Simulation summary

With HISS, we obtain for TiAsPO₆F₂ [P3m1] (remark: doubtful: it includes the strain energy of another functional's geometry) a ΔH_mix relative to TiP₂O₆F₂ (P3̄m1) and TiAs₂O₆F₂ (P3̄m1) of 7.232 meV per atom.